{"compound": "MgCoZn4O6", "space_group": "P3", "method": "SevenNet-l3i5 (machine-learned potential)", "bulk modulus K [GPa]": 118}
{"compound": "IrRh2Fe3Pt2", "space_group": "Fmmm", "method": "MACE-MPA-0 (machine-learned potential)", "bulk modulus K [GPa]": 229}
{"compound": "hexagonal ordered Ga0.5Al0.5S", "space_group": "P-6m2, no. 187", "method": "HSE06+D3", "bulk modulus K [GPa]": 27}
{"compound": "cubic intermetallic WMnFeZn", "space_group": "F-43m, no. 216", "system": "on the lattice of WMnFeAl", "method": "MACE-MPA-0 (machine-learned potential)", "bulk modulus K [GPa]": 224}
{"compound": "orthorhombic intermetallic Nb6AgPd3", "space_group": "Amm2, no. 38", "method": "PET-OMat-S (machine-learned potential)", "bulk modulus K [GPa]": 161}
{"compound": "cubic lutetium gallium oxide Lu3GaO", "space_group": "Pm-3m, no. 221", "method": "MACE-MPA-0 (machine-learned potential)", "bulk modulus K [GPa]": 89}
{"compound": "rhombohedral scandium silver manganese selenide Sc3Ag3MnSe8", "space_group": "R-3m, no. 166", "method": "PET-OMat-S (machine-learned potential)", "bulk modulus K [GPa]": 52}
{"compound": "monoclinic KCdFBrCl", "space_group": "Cm, no. 8", "method": "PET-MAD-S 1.6 (machine-learned potential)", "bulk modulus K [GPa]": 17}
{"compound": "monoclinic intermetallic VAu", "space_group": "P21/m, no. 11", "method": "DFT-r2SCAN", "bulk modulus K [GPa]": 171}
{"compound": "MgRh6Cu", "space_group": "C2/m", "method": "PET-OMat-S (machine-learned potential)", "bulk modulus K [GPa]": 195}
{"compound": "HfNbC2", "space_group": "P4/mmm", "method": "MACE-MPA-0 (machine-learned potential)", "bulk modulus K [GPa]": 301}
{"compound": "tetragonal intermetallic Ta3Nb4", "space_group": "I4/mmm, no. 139", "method": "MACE-MPA-0 (machine-learned potential)", "bulk modulus K [GPa]": 172}
{"compound": "tetragonal intermetallic Sc2AuAl", "space_group": "P4/mmm, no. 123", "method": "DFT-r2SCAN", "bulk modulus K [GPa]": 93}
{"compound": "VIr4Pd3", "space_group": "I4/mmm", "method": "DFT-PBEsol", "bulk modulus K [GPa]": 294}
{"compound": "tetragonal TiSi (titanium monosilicide)", "space_group": "P4/mmm, no. 123", "method": "PET-OMAD-S (machine-learned potential)", "remark": "doubtful: the cell is unstable against strain in DFT", "bulk modulus K [GPa]": 151}
{"compound": "tetragonal intermetallic Co4Pt5In", "space_group": "P4/mmm, no. 123", "method": "DFT-PBEsol", "bulk modulus K [GPa]": 228}